DFT results

| Compound | System | Theory | Remark | Result |
|---|---|---|---|---|
| (Sr, Si)-codoped w-GaN with Sr on 4.17% and Si on 4.17% of cation sites | stress-free, one quasi-random Ga44Sr2Si2N48 cell, single domain | DFT-PBEsol | not checked against measurements | piezoelectric constant e33 0.73 C m⁻²; piezoelectric constant e31 -0.39 C m⁻²; piezoelectric constant e15 -0.32 C m⁻²; piezoelectric modulus e31,f of a laterally clamped film -0.59 C m⁻² |
| gaseous AuMe3(C2H4) | - | ωB97M-V//PBE0-D3(BJ) | - | multiplicity (2S + 1) of the ground state 1 |
| InGaZnO4 with an amorphous structure | O atom (bonded to 2 In and 1 Ga; 3.60 Å from the defect) at interstitial H (charge -1; as H on metal; nearest metals Zn at 1.7 Å, In at 2.1 Å, Zn at 2.9 Å, Ga at 3.0 Å and In at 3.2 Å) | DFT-r2SCAN | such values missed their lab check; a learned potential made the glass; usually not the lowest form at this charge; includes a lasting rearrangement of the glass | ¹⁷O C_Q 4.59 MHz; electric-field-gradient (EFG) asymmetry η 0.88 |
| GaEt3 adsorbed on α-cristobalite SiO2(101) with 2.4 OSiMe3 and 2.4 OH per nm² | coverage 0.61 per nm², intact | RPBE-D3//r2SCAN+rVV10 | not checked against measurements; distant slab atoms move, so it may depend on the cell's size; one of several forms of this termination | E_slab+ads − E_slab − E_ads,free -0.61 eV |
| Mn at the Σ7 (21-30)[0001] symmetric tilt grain boundary in hcp Ru | substituting for Ru, 1.64 solute atoms per nm² | PBEsol + Landauer transport | the same calculation in r2SCAN missed its lab check on pure metals' clean boundaries; what a magnetic solute adds depends strongly on the functional; may not be converged | RA_doped − RA_clean 0.108 fΩ m²; RA 0.687 fΩ m²; mean electron reflection probability 50.1 %; Landauer conductance per unit area 0.7286 ×10¹⁵ S/m² |
| amorphous oxide with a metal composition of In:Ga:Zn = 2:1:2 | O atom (neighbours Zn at 1.90 Å (which has 3 O), In at 2.07 Å (5 O), In at 2.07 Å (4 O); 3.07 Å from the defect) at an O vacancy (charge +1; the missing O was bonded to 1 In and 3 Zn; nearest metals Zn at 1.6 Å, Zn at 1.9 Å, In at 2.5 Å, Zn at 3.2 Å and Zn at 3.5 Å) | LAK on r2SCAN geometries | not checked against measurements; a learned potential made the glass; this form is never the stable one in HSE06 | isotropic component of the ¹⁷O hyperfine tensor -26.3 MHz; smallest-magnitude ¹⁷O A-tensor principal component -20.0 MHz; principal ¹⁷O HFCC (middle in magnitude) -20.2 MHz; ¹⁷O HFC tensor principal value of greatest magnitude -38.8 MHz |
| pair of neutral Al and Br atoms in vacuum | lowest electronic state found | scalar-relativistic r2SCAN | - | relative energy E_rel of the second-lowest vs. the lowest electronic configuration found at 0.25 Å 0.13 eV; relative energy E_rel of the second-lowest vs. the lowest electronic configuration found at 0.3 Å 0.32 eV; relative energy E_rel of the second-lowest vs. the lowest electronic configuration found at 0.35 Å 0.09 eV; relative energy E_rel of the second-lowest vs. the lowest electronic configuration found at 0.4 Å 0.06 eV; relative energy E_rel of the second-lowest vs. the lowest electronic configuration found at 0.45 Å 0.16 eV; relative energy E_rel of the second-lowest vs. the lowest electronic configuration found at 0.5 Å 0.37 eV |
| free-standing (110) slab of tetragonal (P42/nmc) ZrO2 with 5 cation layers | indexed on a 3.6 × 3.6 × 5.2 Å cell, bare, held to its symmetry | r2SCAN+rVV10 | not checked against measurements; keeps its phase only while its symmetry is held | surface stress along the 5.08 Å cell edge (tensile positive) 3.95 N/m; surface stress perpendicular to the 5.08 Å cell edge (tensile positive) 5.34 N/m; shear surface stress abs(f12) (axis 1 along the 5.08 Å lattice vector) 6.08 N/m |